Simulation summary

glassy InGaZnO4, O atom (neighbours Ga at 1.91 Å (which has 4 O), Ga at 1.98 Å (4 O), Zn at 2.15 Å (4 O), In at 2.20 Å (5 O); 3.62 Å from the defect) at an O vacancy holding one H (charge +1; as H on metal; the missing O was bonded to 1 In, 1 Ga and 2 Zn; nearest metals Ga at 1.9 Å, Zn at 2.3 Å, Zn at 2.4 Å, In at 2.5 Å and Zn at 3.2 Å)
functional: HSE06 ΔSCF on r2SCAN geometries
remark: not checked against measurements; a learned potential made the glass; without the cell's charged background, about 0.2 eV higher per unit of positive charge
oxygen 1s core-level binding energy minus its mean value in the film without defects: 1.02 eV

amorphous mixed oxide of indium, gallium and zinc in the atomic proportions 2:1:1, hydroxyl's O at an O vacancy holding two H (charge +2)
functional: HSE06 ΔSCF on r2SCAN geometries
remark: a learned potential made the glass; without the cell's charged background, about 0.2 eV higher per unit of positive charge; some sites include a lasting rearrangement of the glass
O 1s core-level shift (CLS) averaged over 7 sites and referenced to the mean O binding energy in the defect-free film: 1.71 eV
XPS binding-energy shift of O 1s from the oxygen average in the defect-free film (lowest value among 7 sites): 1.20 eV
O 1s core-level binding energy shift relative to the O average in the defect-free film (maximum over 7 sites): 2.13 eV